Simulation summary

bare Ru(0001), reaction Mn(EtCp)2 → Mn(EtCp)* + EtCp* (Mn(EtCp)2 = bis(ethylcyclopentadienyl)manganese), 1.01 nm² cell by rev-vdW-DF2//r2SCAN+rVV10 (remark: r2SCAN+rVV10 missed its lab check on barriers; from a constrained structure, not a true saddle; the gas's spin state is unsure) -> apparent barrier (transition state vs. separated reactants) -3.70 eV